DFT results

With r2SCAN+rVV10, we obtain for the etch step (*O)3SiF + CF3(g) → (*O)2SiF• + *OCF3 (CF3• breaking the Si-O back bond, from the O side) on α-cristobalite SiO₂(101), θ(F) = 4.9 nm⁻² (periodic surface cell, 1.63 nm² in area) (remark: this method missed its lab check on barriers; other bonds change too; semilocal DFT tends to lower or remove radicals' barriers) a reverse activation energy of 2.42 eV.
With HSE06 hybrid DFT, we obtain for V_O near the interface of orthorhombic HfO₂ with its (100) face on amorphous SiO₂ (0.7 Å into the orthorhombic HfO2 from interface 1, total charge 0, reaction: among the atoms of the O vacancy + H2, a step that breaks O-Si and forms Hf-O and Hf-H) (remark: one path at one site in one model; a more direct path may be much lower; a doubtful saddle; no saddle lies above both ends; not checked against measurements) a reverse activation energy of 1.16 eV.
With HSE06-D3(BJ)//r2SCAN+rVV10 with a ωB97M-V cluster correction, we obtain for the reaction Si2H6(g) + Cl* → SiH3* + SiH3Cl(g) (exchange with a surface group; the two bonds swap partners) at a surface Si atom that is rebonded to a step on Si(001)-(2×1)-Cl surface with SB steps (rebonded) (slab model with a 4.73 nm² lateral cell) (remark: not checked against measurements; other bonds change too; the product isn't quite the equation's) a reverse barrier height with respect to the products in their adsorbed state of 0.69 eV.
With HSE06-D3(BJ)//r2SCAN+rVV10, we obtain for the etch step (*N)2(*NH)Hf(NH2) + HF(g) + H2O(g) → (*N)2(*NH)HfF + H2O(g) + NH3(g) (HF replacing NH2, with H2O as the proton's relay; Hf in place of the reacting Si atom; the site also has a dative bond to *NH) on β-Si₃N₄(0001) with 6.0 × 10¹⁴ NH₂/cm² and 6.0 × 10¹⁴ NH/cm² (simulation box with 1.50 nm² in-plane area) (remark: r2SCAN+rVV10 missed its lab check on barriers; a barrierless path may exist; a higher saddle may lie on the way; the saddle covers only a later part of the step; the saddle covers only part of the step; the saddle may be that of another motion) an energy barrier for the back reaction from the adsorbed product complex of 0.21 eV.
With RPBE//r2SCAN+rVV10, we obtain for the etch step *Hf + *OH + HF(g) → *Hf-F + H2O(g) (HF turning OH into H2O) on aminated monoclinic HfO₂(001) with 3.8 nm⁻² of bridging NH₂ and 3.8 nm⁻² of bridging OH (periodic surface cell, 1.06 nm² in area) (remark: not checked against measurements; other bonds change too; the surface is metastable, as it has a lower form) an energy barrier of the back reaction from the adsorbed products of 0.26 eV and an overall activation barrier including product desorption (maximum energy increase from any state to a subsequent one) of 0.24 eV.
With r2SCAN meta-GGA, we obtain for a Si dangling bond backed by two O and one Si near the SiO₂/Si(110) interface (1.4 Å into the amorphous SiO2 from interface 1, total charge +1, reaction: Si-H → bare Si + H in a nearby bond) (remark: one path at one site in one model; the same calculation in HSE06 missed its lab check) a reverse activation energy of 0.51 eV.
Calculations on the etch step *Ru + *Cl → RuCl(g) (the Ru is an adatom, and takes Cl from the terrace) on Ru(0001) with its terrace covered by 1.0 Cl per nm² (periodic surface cell, 1.01 nm² in area) with RPBE//r2SCAN+rVV10 (remark: not checked against measurements; a structure isn't fully relaxed; its electronic state is in doubt) yield an energy barrier of the back reaction from the adsorbed products of 0.14 eV.
Calculations on an undercoordinated C atom with three Si neighbours near the interface of 4H-SiC/SiO₂ on the polar faces of the 4H-SiC (0.8 Å into the 4H-SiC from interface 2, the C face, (000-1), of 4H-SiC against SiO2, total charge -1, reaction: C-H + H in a bond of the channel → bare C + H2) with HSE06 hybrid DFT (remark: one path at one site in one model; the bonds that change differ from those named; an end point may not be fully relaxed; more than one step, with one saddle converged; the path dips below its end; this method missed its lab check) yield a reverse activation energy of 2.74 eV.
Calculations on an As dangling bond backed by one As atom, one Ga atom and one In atom near the Al₂O₃ interface with the As-terminated (001) face of In₀.₅Ga₀.₅As (1.4 Å into the In0.5Ga0.5As from interface 2, the lower As-terminated (001) face of In0.5Ga0.5As against Al2O3, total charge 0, reaction: among the atoms of As• + H2O, a step that breaks O-H and forms As-H) with RPBE (remark: one path at one site in one model; a more direct path may be much lower; not checked against measurements) yield a reverse activation energy of 0.27 eV.
Calculations on an O vacancy near the interface of amorphous SiO2 on amorphous InGaZnO4 (1.3 Å into the amorphous SiO2 from interface 2, total charge +1, reaction: among the atoms of Si-H-Si, a step that breaks In-O, Zn-O, Zn-O, O-Si and Si-H and forms In-O, Zn-O, Si-Si and O-H) with HISS (remark: one path at one site in one model; a more direct path may be much lower; an end point may not be fully relaxed; more than one step, with one saddle converged; the path dips below its end; the products have a lower arrangement; not checked against measurements) yield a reverse activation energy of 0.46 eV.
With rev-vdW-DF2//r2SCAN+rVV10, we obtain for the reaction GeH4(g) + Cl* → GeH3* + HCl(g) (exchange with a surface group; the two bonds swap partners) at a surface Ge atom on chlorine-passivated germanium (110) surface (slab model with a 1.36 nm² lateral cell) (remark: not checked against measurements; a state may be no true minimum; includes the strain of a crowded layer) a reverse barrier height with respect to the products in their adsorbed state of 0.14 eV.
With HSE06-D3(BJ)//r2SCAN+rVV10, we obtain for the etch step (*Ge)2SiF2 + HF(g) + H2O(g) → (*Ge)SiF3 + *GeH + H2O(g) (HF breaking the Si-Ge back bond, with H2O as the proton's relay; once the site has reacted with 1 HF) on Si₀.₅Ge₀.₅(100)-(2×1) surface, each dimer atom capped by one H (bonded neighbors of one Si in the initial state: F (1.60 Å), F (1.60 Å), Ge (2.37 Å), Ge (2.37 Å), lateral cell area 1.22 nm²) (remark: r2SCAN+rVV10 missed its lab check on barriers; a higher saddle may lie on the way; one random arrangement of the alloy; the saddle covers only a later part of the step; the saddle covers only part of the step) an energy barrier of the back reaction from the adsorbed products of 1.48 eV.